DFT results

MACE-MPA-0 (machine-learned potential) predicts that AlGa$_{3}$As$_{2}$Sb$_{2}$ (C2, No. 5) has an isotropic shear modulus μ (Hill approximation) of 28.54 GPa, a VRH Young's modulus of 72.67 GPa, a maximum zone-centre phonon frequency ω$_{max}$ of the modelled cell of 310.8 cm-1, a ΔH$_{mix}$ relative to Al$_{2}$AsSb (I-42d) and Ga$_{2}$AsSb (I-42d) of -2.524 meV atom⁻¹, a Hill-averaged Poisson ratio of 0.273 and a H$_{V}$ (empirical estimate) of 4.309 GPa. HSE predicts that CdHg$_{2}$Zn$_{2}$Se$_{5}$ (R3m, No. 160) has a calculated smallest direct gap of 0.796 eV. HSE predicts that Co$_{2}$Al$_{3}$ (I4/mmm, No. 139) has a formation enthalpy of -0.5 eV per atom. Stillinger-Weber (force field) predicts that CdHgZn$_{2}$TeSe$_{3}$ (Cm, No. 8) has an isotropic shear modulus μ (Hill approximation) of 26.62 GPa, a VRH Young's modulus of 69.52 GPa, a maximum zone-centre phonon frequency ω$_{max}$ of the modelled cell of 304.4 cm-1, a ΔH$_{mix}$ relative to CdHgZn$_{2}$Se$_{4}$ (P-42m) and CdHgZn$_{2}$Te$_{4}$ (P-42m) of 12.42 meV atom⁻¹, a Hill-averaged Poisson ratio of 0.306 and a polycrystalline P-wave velocity of 3.889 km/s. HSE06+D3(BJ) predicts that Sc$_{3}$VO$_{4}$Cl$_{4}$ (Fmm2, No. 42) has a max. atomic spin moment m$_{s}$ of 1.647 μB. HSE gives Hf$_{2}$ZrRuN$_{4}$ (P4mm, No. 99) a volume per atom of 11 Å^3/atom. HSE gives NiCuIn$_{4}$ (P4/mmm, No. 123) a density of states N(E) averaged over approximately E$_{F}$ ± 0.2 eV of 0.296 states/eV per atom. PET-OMat-S (machine-learned potential) gives Ba$_{2}$MgAgAu$_{4}$Zn$_{4}$ (C2/m, No. 12) a volume per atom of 23 Å^3/atom. SOGGA gives SnB$_{2}$TiSe$_{6}$ (R-3, No. 148) a lowest Γ-point phonon frequency excluding acoustic modes (imaginary reported as negative) of 22.93 cm-1. TASK gives magnesium boron nitride (P4/mmm, No. 123) an average electron effective mass of 0.36 m₀. DFT-LDA predicts that InAl$_{5}$N$_{6}$ (P31m, No. 157) (remark: doubtful: it includes the strain energy of another functional's geometry) has a formation enthalpy of -1.4 eV per atom. TASK predicts that Hg$_{3}$ZnS$_{3}$Te (R3m, No. 160) has an average electron effective mass of 0.09 m₀.